First-principles data

Crystal; System; Method; Remark; Cl 2p3/2 binding energy minus that of Cl bonded to S in gaseous SOCl2 [eV]
amorphous HfO2 with a surface OH density of 6.7 nm⁻²; "Cl atom (bonded to S; accepting an H bond from O; one of 2 alike) of intact adsorbed SOCl2, coverage 0.84 per nm²"; PBEsol ΔSCF on r2SCAN+rVV10 geometries; "not checked against measurements; one small patch, and a learned potential made the glass; at best metastable, as a reacted form is lower; less sure, as electrons probably drifted into a level that the hole pulls down"; -2.04